Computed values

Within HSE, an O vacancy with added F near the interface of amorphous HfO2 on amorphous SiO2 (0.3 Å into the amorphous HfO2 from interface 1) (remark: one site in one model; a metastable level; its depth differs with its charge; this method missed its lab check) is found to have a transition level above valence band of amorphous HfO2 (+1/0) of 4.92 eV.
missing O atom near the interface of amorphous HfO2 with amorphous Al2O3 (interface 2, depth 5.2 Å into a-HfO2, 4 hafnium neighbors) was studied in HSE (remark: one site in one model; the glass itself may hold the carrier; this method missed its lab check), where its transition level above valence band of amorphous HfO2 (0/-1) equals 4.87 eV, its transition level below conduction band of amorphous HfO2 (0/-1) equals 0.68 eV, its transition level above valence band of amorphous Al2O3 (0/-1) equals 4.61 eV, its transition level below conduction band of amorphous Al2O3 (0/-1) equals 0.83 eV, its transition level above valence band of amorphous HfO2 (-1/-2) equals 5.18 eV and its transition level below conduction band of amorphous HfO2 (-1/-2) equals 0.37 eV.